| Formula | Space group | Functional | B_0 [GPa] |
|---|---|---|---|
| trigonal PdTiTeO₆ | P3̄1c | r²SCAN | 140 |
| orthorhombic Y₃ScSb₂ | Immm | r2SCAN+rVV10 | 67 |